{"formula": "reaction NiCp(NO)* → Ni(Cp)* + NO* on Ni-terminated δ-Ni2Si(100) (axes b < a < c) precovered with 4.8 I per nm²", "case": "supercell area of 1.05 nm²", "xc": "optB88-vdW//rev-vdW-DF2", "remark": "the same calculation in rev-vdW-DF2 missed its lab check on clean surfaces' barriers; no saddle was found on the path", "energy of the proposed path's top above the adsorbed reactant [eV]": 0.26, "energy of the proposed path's top relative to the gas-phase reactant [eV]": -1.24}
{"formula": "dissociation of adsorbed Ir(CH₂CHCH₂)₃ to adsorbed Ir(CH₂CHCH₂)₂ and CH₂CHCH₂ on the Ir(111) surface with CO preadsorbed at a coverage of 5.6 nm⁻²", "case": "supercell area of 1.61 nm²", "xc": "RPBE//rev-vdW-DF2", "remark": "the barrier may be too high, as the path starts above the reactants' lowest state; no saddle was found on the path; the reactant is unbound in this method, so this means little", "energy of the proposed path's top above the adsorbed reactant [eV]": 0.97}
{"formula": "reaction SiH₂I₂* → SiH₂I* + I* on Si-terminated CoSi₂(111) precovered with 3.4 (EtCp) per nm²", "case": "supercell area of 1.49 nm²", "xc": "optB88-vdW//rev-vdW-DF2", "remark": "the same calculation in rev-vdW-DF2 missed its lab check on clean surfaces' barriers; the layer has a lower arrangement that the search missed; a lower path may have been missed; no saddle, and the path may rise further", "energy of the proposed path's top above the adsorbed reactant [eV]": 2.16, "energy of the proposed path's top relative to the gas-phase reactant [eV]": 1.50}
{"formula": "Si₂H₆(a) → SiH₃SiH₂(a) + H(a) on Si-terminated Mo₃Si(110) predosed to a coverage of 8.9 Cl atoms/nm²", "case": "supercell area of 1.35 nm²", "xc": "optB88-vdW//rev-vdW-DF2", "remark": "the same calculation in rev-vdW-DF2 missed its lab check on clean surfaces' barriers; an adsorbed state may be short-lived; the layer rearranges into a higher form than its reference, and a lower one may exist; no saddle, and the path may rise further", "energy of the proposed path's top above the adsorbed reactant [eV]": 1.24}
{"formula": "dissociation of adsorbed MoO₂Cl₂ into adsorbed MoOCl₂ and O on NH-precovered Mo(321) (12.6 NH per nm²)", "case": "supercell area of 1.11 nm²", "xc": "r2SCAN+rVV10//rev-vdW-DF2", "remark": "the same calculation in rev-vdW-DF2 missed its lab check on clean surfaces' barriers; a bond is so stretched that an adsorbate may be little more than its pieces; it may split as it lands; the barrier may be far too high, as the path may not begin at the reactant's lowest pose; the layer rearranges into a higher form than its reference, and a lower one may exist; the barrier may be far too high, as the top wasn't joined to the reactant; no saddle, as the path falls straight to the products", "energy of the proposed path's top above the adsorbed reactant [eV]": 0.65}
{"formula": "reaction Si2Cl6* → 2 SiCl3* on Ni/Si-terminated NiSi(111) precovered with 1.9 (EtCp) per nm²", "case": "supercell area of 1.54 nm²", "xc": "rev-vdW-DF2", "remark": "this method missed its lab check on clean surfaces' barriers; a lower path, on which other bonds change too, may exist; no saddle, and the path may rise further", "energy of the proposed path's top above the adsorbed reactant [eV]": 1.15, "energy of the proposed path's top relative to the gas-phase reactant [eV]": 0.54}
{"formula": "the reaction AlH2(CH3)* → AlH2* + CH3* on Al/Ru-terminated RuAl(110)", "xc": "RPBE//rev-vdW-DF2", "remark": "a bond is so stretched that an adsorbate may be little more than its pieces; the barrier may be far too high, as the path may not begin at the reactant's lowest pose; no saddle, as the path falls straight to the products", "energy of the proposed path's top above the adsorbed reactant [eV]": 1.38}